Computed values

Br2S2Zr, neutral vacancy on the zirconium sublattice in a sheet, 30 atoms per supercell, pure elements as reference | SevenNet-l3i5+D3(BJ) (machine-learned potential) | E_form: 6.28 eV
ordered In0.25Ga0.75As0.25Sb0.75 in R3m | PET-OMat-S (machine-learned potential) | bulk elastic modulus: 43 GPa
Au7Ga4Y3 in P-1, aluminum on the gallium site (5-fold site), 1/8 substitution | r2SCAN meta-GGA | substitution energy: -0.26 eV
Fe2Ir9Rh in P4/mmm, neutral vacancy on the rhodium sublattice, periodic cell with 48 atoms | r2SCAN meta-GGA (remark: doubtful) | total spin magnetic moment of the cell: 26.98 μ_B